Simulation summary

According to r²SCAN+rVV10, HNMe2 adsorbed on hydroxylated α-Al2O3(1-102), with 4.1 terminal OH and 4.1 bridging OH per nm² (not dissociated, surface concentration 0.82E14 cm-2) has a distortion energy of the surface on adsorption of 0.65 eV, a deformation energy of the adsorbate of 0.12 eV, an E_int between the deformed adsorbate and surface of -2.41 eV and a nonlocal correlation contribution to the adsorption energy (dispersion) of -0.35 eV. At the r²SCAN+rVV10 level, CH4 on a clean Ge(111) slab with a (2×2) adatom–rest-atom structure (not dissociated, surface concentration 0.60E14 cm-2) shows a distortion energy of the surface on adsorption of 0.00 eV, a deformation energy of the adsorbate of 0.00 eV, an E_int between the deformed adsorbate and surface of -0.18 eV, a nonlocal correlation contribution to the adsorption energy (dispersion) of -0.11 eV, a zero-point vibrational energy difference upon adsorption of 0.02 eV and a highest adsorbate harmonic frequency of 3140 1/cm. According to r²SCAN+rVV10, Mo(CO)6 adsorbed on an α-cristobalite SiO2(101) slab carrying 4.9 F per nm² (not dissociated, surface concentration 0.61E14 cm-2) has a distortion energy of the surface on adsorption of 0.01 eV, a deformation energy of the adsorbate of 0.01 eV, an E_int between the deformed adsorbate and surface of -0.55 eV and a nonlocal correlation contribution to the adsorption energy (dispersion) of -0.35 eV.